Calculated properties

Hg_Ag in La2Ag2O5 [C2/m] (1 out of 8) was studied in HSE06, where its D(E) averaged from about 0.4 eV below to about 0.4 eV above EF equals 0.124 states/eV per atom.
Within TM, UReB3 [P63/mmc] is found to have a D(E) averaged from about 0.4 eV below to about 0.4 eV above EF of 0.755 states/eV per atom.